Computed values

At the HSE06 level, monoclinic Fe5(PO4)2(P2O7)2 (space group P21, #4) shows a calculated VBM–CBM gap of 1.0 eV.
According to HSE06, C2H7N7 (space group Pnma) has a calculated VBM–CBM gap of 6.3 eV.
At the r2SCAN+rVV10 level, monoclinic K2Ce3S6 (space group C2/m, #12) shows a calculated VBM–CBM gap of 0.0 eV.
According to r²SCAN, cubic Mn3Co8Si5 (space group Pm-3m, #221) has a calculated VBM–CBM gap of 0.0 eV.
According to HSE06, orthorhombic Mg2AgAu5 (space group Pbam, #55) has a calculated VBM–CBM gap of 0.0 eV.
At the HSE06 level, monoclinic KCdMnBr5 (space group C2/c, #15) shows a calculated VBM–CBM gap of 3.8 eV.
According to HSE06, rhombohedral KLiMn2F6 (space group R3, #146) has a calculated VBM–CBM gap of 5.2 eV.
In experiments on Sb2Se3 (Pnma), the band gap is 1.2 eV (300 K). According to r2SCAN+rVV10, orthorhombic Sb2Se3 (space group Pnma) has a calculated VBM–CBM gap of 0.5 eV.
At the r²SCAN level, orthorhombic Fe2Pd3 (space group Cmcm, #63) shows a calculated VBM–CBM gap of 0.0 eV.
At the HSE06 level, monoclinic Sc6GeSi2Se3 (space group C2/m, #12) shows a calculated VBM–CBM gap of 0.0 eV.
At the HSE06 level, monoclinic phosphorus oxynitride (space group Cc, #9) shows a calculated VBM–CBM gap of 6.8 eV.
According to r²SCAN, orthorhombic Ag6Zn6Sn (space group Immm, #71) has a calculated VBM–CBM gap of 0.0 eV.
At the HSE06 level, cubic Ba2RhTaO6 (space group Fm-3m, #225) shows a calculated VBM–CBM gap of 3.0 eV.
At the HSE06 level, triclinic C36H26S4 (space group P-1, #2) shows a calculated VBM–CBM gap of 1.3 eV.
According to HSE06, monoclinic CsRbNa2Cl4 (space group P2/m, #10) has a calculated VBM–CBM gap of 6.1 eV.
At the HSE06 level, monoclinic C17H17BrO5 (space group P21, #4) shows a calculated VBM–CBM gap of 4.6 eV.
According to HSE06, orthorhombic Ba2NiZrS5 (space group Cmc21, #36) has a calculated VBM–CBM gap of 1.2 eV.
According to HSE06, triclinic Er2(C2O4)(HPO3)2·4H2O (space group P-1, #2) (remark: 4f levels left out) has a calculated VBM–CBM gap of 5.6 eV.
According to HSE06, monoclinic KAgHoCl5 (space group C2/c, #15) (remark: 4f levels left out) has a calculated VBM–CBM gap of 5.0 eV.
At the HSE06 level, orthorhombic barium zincate (space group Pna21, #33) shows a calculated VBM–CBM gap of 3.8 eV.
According to HSE06, rhombohedral Rb2CeTe3O12 (space group R-3m, #166) has a calculated VBM–CBM gap of 3.4 eV.
At the HSE06 level, Co2SbP (space group Pmmn) shows a calculated VBM–CBM gap of 0.0 eV.
At the HSE06 level, CaB2S4 (space group P21/c) shows a calculated VBM–CBM gap of 3.9 eV.
At the HSE06 level, monoclinic ZrP5 (space group P21/m, #11) shows a calculated VBM–CBM gap of 0.0 eV.